First-principles data

slab model of the orthorhombic Pca21 Hf$_{0.5}$Zr$_{0.5}$O$_2$ (001) surface (free-standing, 6 cation layers), polar axis c, Hf and Zr in alternate planes, with 1 × (3 O replaced by 2 N) on each face per 26 Å² cell, faces named by its polarization as cut; r2SCAN+rVV10 (remark: not checked against measurements; the film left that phase as it relaxed, and what it became depends on the search); cation-plane spacing d(3–4), numbered inwards from the face at the positive end of the polarisation: 2.625 angstrom